face-centered cubic Cu(100) with randomly deposited, annealed Al at an areal density of 7.8 atoms/nm², average of 2 samples, 102 Å² surface supercell / LAK + Boltzmann transport (remark: the same calculation in r2SCAN missed its lab check; the added atoms have clustered) / diffuseness 1 - p of electron scattering (share of drift momentum lost, 0 if specular) 0.770 / added resistivity times thickness per surface of a thick film 8.78 μΩ cm nm
vacancy-compensated Ca-doped HfO2 (monoclinic, P21/c) with 3.12% Ca on cation sites and 1.56% vacancies on O sites, Hf31CaO63 SQS supercell, one configuration, matched to the polar phase's (001) plane at -1% biaxial strain, own lowest-energy orientation / DFT-PBEsol (remark: not checked against measurements) / energy relative to the polar Pca21 film -43.7 meV per formula unit
product complex of the gas-phase reaction Hf(CH3O)3Cp + Si(OH)(NH2)3 → Hf(OSi(NH2)3)(CH3O)2Cp + CH3OH, singlet; second reactant: a molecular model of a silanol on nitride; surface modeled: silicon nitride / ωB97X-D3(BJ) / H-O distance (bond that the reaction forms) 1.00 Å / H-O Mayer bond order (bond that the reaction forms) 0.84
ZrO2 (polar orthorhombic, No. 29) doped with Sc on 6.25% of cation sites and F on 3.12% of anion sites, zero pressure, single Zr30Sc2O62F2 SQS realization, uniform (no nucleation or domain walls) switching through the tetragonal phase / HSE06 on r²SCAN+rVV10 geometries (remark: not checked against measurements) / switching barrier 46.2 meV per formula unit
the gas-phase ion-pair formation e⁻ + Si(OH)(OtBu)2 → Si(OH)(OtBu)⁺ + OtBu⁻ + e⁻ / PBE0-D3(BJ)//ωB97X-D3(BJ) (remark: not checked against measurements) / thermochemical threshold energy at 0 K 9.52 eV
InGaZnO4 [P2/m], Al on Ga's site next to a vacancy of O, with its cations ordered, on the O site with 2 Ga + 2 Zn neighbours at a mean 1.99 Å, net spin 1 μB at charge +1 and 0 μB at charge 0, in a metastable form at charge +1 / HISS (remark: one charge is never the lowest (negative U); the pair isn't bound at some charges) / mass-weighted displacement ΔQ between the charge states (+1/0) 5.05 amu^½ Å / largest displacement of an atom between the charge states (+1/0) 0.31 Å
α-quartz SiO2, Fe at an interstitial site (Fe_i), μ_tot(q = -1) = 3 μB, μ_tot(q = -2) = 2 μB, q = -1 in a metastable atomic configuration / DFT-HSE06 (remark: such energies were too low in their lab check) / vertical photoionization energy (electron release from charge -2) 2.57 eV / vertical emission energy if radiative (hole capture at charge -2) 5.25 eV
Ru (0001), bare, reaction Ru(tmm)(CO)3 → C7H5O3Ru* + H* (by C-H scission; Ru(tmm)(CO)3 = tricarbonyl(trimethylenemethane)ruthenium) at a full inhibitor layer of methanesulfonic acid (bound by MeSO3H → CH3SO3* + ½ H2; 5.7 per nm²), slab cell with a surface area of 1.57 nm² / r²SCAN+rVV10 (remark: an inhibitor lifts off the surface, over an unknown barrier; includes a rearrangement of the surface; the inhibitors move aside, over an unknown barrier) / reacting C-H distance at the transition state 1.54 Å / reacting H-Ru distance at the transition state 1.96 Å / reacting C-Ru distance at the transition state 2.08 Å
Y,Si-codoped m-HfO2 (P21/c), 6.25% Y and 3.12% Si per cation site, compensating V_O on 1.56% of O sites, zero stress, one Hf29Y2SiO63 special quasirandom structure (SQS) / r²SCAN+rVV10 (remark: not checked against measurements) / Hill bulk modulus 189 GPa / Hill shear modulus 88 GPa
missing O atom near the interface of SiO2 with 4H-SiC(11-20), at a depth of 0.6 Å in amorphous SiO2 from interface 2, with 1 C and 1 Si nearest neighbors / DFT-HSE06 (remark: one site in one model) / net spin moment (charge state +2) 0.00 μB / shortest distance across the vacancy, C-Si (charge state +2) 3.79 Å
MnP-type RhAs, structure optimized with r2SCAN, axes chosen so that c > a > b / LAK / product ρλ of resistivity and mean free path (constant mean free path, along a) 29.3 ×10⁻¹⁶ Ω m² / product ρλ of resistivity and mean free path (constant mean free path, along b) 20.0 ×10⁻¹⁶ Ω m² / product ρλ of resistivity and mean free path (constant mean free path, along c) 16.0 ×10⁻¹⁶ Ω m² / product ρλ of resistivity and mean free path (constant mean free path, from the conductivity's mean over directions) 20.5 ×10⁻¹⁶ Ω m²
CNH2* → CNH* + H* on N/Ti-terminated TiN(100) / harmonic transition-state theory on r²SCAN+rVV10//rev-vdW-DF2 (remark: the same calculation in rev-vdW-DF2 missed its lab check on barriers) / log10 of the forward rate constant in s⁻¹ (200 °C) 5.4 / log10 of the forward rate constant in s⁻¹ (300 °C) 6.7 / log10 of the forward rate constant in s⁻¹ (400 °C) 7.7 / log10 of the backward rate constant in s⁻¹ (300 °C, per site at unit coverages) 5.5
YRhGe [Pnma], r2SCAN structure, axes b < a < c / DFT-r2SCAN / ballistic conductance per area (across the (001) plane) 0.274 ×10¹⁵ S/m² / ballistic conductance per area (across the (100) plane) 0.278 ×10¹⁵ S/m² / ballistic conductance per area (across the (010) plane) 0.384 ×10¹⁵ S/m² / ballistic conductance per area (across the (110) plane) 0.362 ×10¹⁵ S/m² / ballistic conductance per area (across the (101) plane) 0.294 ×10¹⁵ S/m² / ballistic conductance per area (across the (011) plane) 0.383 ×10¹⁵ S/m²
transfer of SiI from adsorbed cyclo[C(CH2CH3)(SiI)CHCHCHCH] to the Ni-terminated δ-Ni2Si(100) surface (axes b < a < c) to leave adsorbed ethylcyclopentadienyl / RPBE//rev-vdW-DF2 (remark: not checked against measurements; a bond is so stretched that an adsorbate may be little more than its pieces) / reaction energy (each species adsorbed separately) -0.42 eV
CH3C(CH3)N(ads) → CH3C(CH2)N(ads) + H(ads) on the Mo(111) surface / optB88-vdW//rev-vdW-DF2 (remark: not checked against measurements) / reaction energy (each species adsorbed separately) -0.44 eV
rhombohedral Bi2Te3 [R-3m], As on Te's site, on the 6c site with 3 Bi + 2 Te neighbours at a mean 3.36 Å, in the growth that favours it most, with chemical potentials relative to the elements of 0 eV for As and -0.39 eV for Te / r²SCAN+rVV10 with HSE06 band edges (remark: not checked against measurements) / formation energy with Fermi level at valence band top (charge +1) 0.95 eV / formation energy with Fermi level at valence band top (charge -1) 0.81 eV / formation energy with Fermi level in mid gap 0.39 eV
Ga2O3 (amorphous), Ga atom (bonded to 4 O; 2.68 Å from the defect) at interstitial H (charge -1; as H on metal; nearest metals Ga at 1.5 Å, Ga at 2.7 Å, Ga at 2.9 Å, Ga at 3.1 Å and Ga at 3.4 Å) / DFT-r2SCAN (remark: such values missed their lab check; a learned potential made the glass; usually not the lowest form at this charge) / quadrupole coupling C_Q of ⁷¹Ga 22.4 MHz / field-gradient asymmetry η 0.65
monoclinic HfO2 [P21/c], Ba on Hf's site next to N on O's site, charge +2, at a 3-fold site of O, C1 symmetry, local vibrational mode: the 2nd highest of 2, an asymmetric O-N-O stretch / DFT-r2SCAN (remark: its lab check passed, but had no case like this) / harmonic wavenumber 872 cm-1 / harmonic wavenumber (¹⁵N in place of ¹⁴N at the defect's N) 857 cm-1 / harmonic wavenumber (¹⁸O in place of ¹⁶O at an O 1.39 Å from the defect's N) 858 cm-1
Al2O3 (amorphous, bare surface), MoCl5 adsorbed on a full inhibitor layer of (dimethylamino)trimethylsilane (bound by SiMe3(NMe2) → SiC4H12N* + CH3*; 0.9 per nm²), 1.11 nm² supercell, gas pressure 10 Pa / transition-state theory on optB88-vdW//r²SCAN+rVV10 (remark: not checked against measurements; one patch of a glass that a learned potential made; with estimated vibrations) / log10 of the equilibrium fractional coverage by the intact molecule, ignoring reactions (400 °C) -2.9
amorphous In-Ga-Zn-O (In:Ga:Zn = 1:1:2), O atom (bonded to 2 In, 1 Ga and 1 Zn; 3.02 Å from the defect) at an O vacancy holding one H (charge +1; as H on metal; the missing O was bonded to 1 In, 1 Ga and 2 Zn; nearest metals In at 2.0 Å, Zn at 2.3 Å, Zn at 2.4 Å, Ga at 2.7 Å and Zn at 3.5 Å) / LAK on r²SCAN geometries (remark: such values missed their lab check; a learned potential made the glass; includes a lasting rearrangement of the glass) / quadrupole coupling C_Q of ¹⁷O -3.57 MHz
gas-phase dissociative ionization e⁻ + Sb(OEt)2 → Sb(OEt)⁺ + OEt + 2 e⁻ / PBE0-D3(BJ)//ωB97X-D3(BJ) (remark: not checked against measurements; a structure keeps a stray imaginary mode) / thermochemical threshold energy at 0 K 10.27 eV
amorphous Si3N4 with 4.3 NH2 and 4.3 NH per nm², reaction N-H* + TaCl5 → N-TaCl4* + HCl, 1.16 nm² cell, gas at 10 Pa / transition-state theory on ωB97M-V//r²SCAN+rVV10 (remark: r2SCAN+rVV10 missed its lab check on sticking probabilities; includes a surface proton's move; its edge-sharing tetrahedra may be unusually reactive; one patch of a glass that a learned potential made; the adsorbed by-product has given its proton to another atom; the slab has a lower form) / log10 of the net rate per site in s⁻¹, ignoring competing reactions (150 °C) 0.6 / log10 of the net rate per site in s⁻¹, ignoring competing reactions (250 °C) 2.9 / log10 of the net rate per site in s⁻¹, ignoring competing reactions (350 °C) 3.9 / log10 of the net rate per site in s⁻¹, ignoring competing reactions (450 °C) 4.0
β-brass (CuZn) [Pm-3m], r2SCAN structure / PBEsol + Boltzmann transport with a constant mean free path (remark: not checked against measurements) / transverse orbital magnetoresistance Δρ/ρ (averaged over three axes, with field times mean free path at 100 T nm) 0.74 % / transverse orbital magnetoresistance Δρ/ρ (averaged over three axes, with field times mean free path at 1000 T nm) 14 % / longitudinal orbital magnetoresistance Δρ/ρ (averaged over three axes, with field times mean free path at 100 T nm) 0.12 % / longitudinal orbital magnetoresistance Δρ/ρ (averaged over three axes, with field times mean free path at 1000 T nm) 5.5 %
partially F-substituted Si(111):H (one H per top Si atom, 7.8 H nm⁻² exchanged for F), A = 1.15 nm² per surface cell / r²SCAN+rVV10 / number of broken back bonds in the cell 0.0
gas-phase dissociative ionization e⁻ + SnMe(NH2)2 → Sn(NH2)2⁺ + CH3 + 2 e⁻ / r²SCAN-D4//ωB97X-D3(BJ) (remark: not checked against measurements) / thermochemical threshold energy at 0 K 9.13 eV
H2O2-mediated Hf–O bond scission in the HfO2 model cluster Hf(OH)3-OHf(OH)3 in water without cleavage of the etchant's O–O bond, 3 extra explicit H2O, [etchant] = 1 M, incoming ligand coordinates to the metal first / PBE0-D3(BJ)/SMD//B3LYP-D4 (remark: this method missed its lab check; the metal has fewer neighbors than in many solids, so may react far more easily than its film; the metal may hold too few waters; ωB97M-V's barriers on metals are below measured ones; forms with a further bridge, which can be much lower, were left out) / Gibbs energy barrier at 25 °C (largest rise from the reactants or any minimum reached first) 47.6 kJ/mol / log10 of the Eyring rate per bond in s⁻¹ (25 °C, 1 mol/L of etchant) 4.5
FSG dielectric (SiOF) with [F] = 7 at.% (Si36F8O68), one Ar atom, one amorphous cell, at the diffusion path's bottleneck, nearest atom 2.44 Å from its center in the gas-free matrix, minimum penetrant–matrix distance Ar–F 2.76 Å / r²SCAN on r²SCAN+rVV10 geometries (remark: not checked against measurements; the glass is a bond-switching model) / barrier to permeation (highest point of the easiest path through the glass, relative to the free gas) 0.48 eV / barrier to diffusion (highest point of the easiest path through the glass, relative to the lowest site) 0.56 eV
the reaction CH3CH2C(O)CHCHCHCH* + O* → CH3CHC(O)CHCHCHCH* + OH* on Ir(111) / RPBE//rev-vdW-DF2 (remark: not checked against measurements) / reaction energy (each species adsorbed separately) 0.19 eV
OH⁻-induced splitting of SiF3-OSiH3 (SiO2 model cluster) at its Si–O bond under aqueous conditions, 3 additional explicit water molecules, 1 M etchant, associative mechanism / r²SCAN-D4/SMD//B3LYP-D4 (remark: this method missed its lab check; no saddle was found, so a constrained structure stands in for it; in ωB97M-V/SMD it lies below a neighboring minimum, so is no barrier from that side) / Gibbs energy of the first transition state relative to the separated reactants (Si-O forms and H transfer, 25 °C) 30.0 kJ/mol
gas-phase dissociative electron attachment e⁻ + SiPh(OMe) → Si(OMe) + Ph⁻ / r²SCAN-D4//ωB97X-D3(BJ) (remark: not checked against measurements) / thermochemical threshold energy at 0 K 2.58 eV
Sn-O scission by H3PO4(aq) in Sn(CH3)(OH)2-OSn(OH)2CH3 (Sn-oxo resist cluster model), 3 extra explicit H2O, [etchant] = 1 M, incoming ligand coordinates to the metal first / ωB97M-V/SMD//B3LYP-D4 (remark: this method missed its lab check; includes the metal's uptake of water; the metal may hold too few waters; forms with a further bridge, which can be much lower, were left out) / Gibbs energy of the reactant complex relative to the separated reactants (25 °C) -18.4 kJ/mol / Gibbs energy of the first intermediate relative to the separated reactants (with the bond whole and a new group other than water on the metal, 25 °C) -22.6 kJ/mol / Gibbs energy of the second transition state relative to the separated reactants (3 H transfers, 25 °C) -13.6 kJ/mol / Gibbs energy of the second intermediate relative to the separated reactants (with the bond whole and a new group other than water on the metal, 25 °C) -38.9 kJ/mol / Gibbs energy of the product complex relative to the separated reactants (25 °C) -31.1 kJ/mol
fully strained (unrelaxed in-plane) epitaxial V layer on Fe(100) / r²SCAN+rVV10 (remark: this method missed its lab check on wetting; the program warned about an electronic state) / energy per atom to add monolayer 3 from the unstrained bulk metal 0.05 eV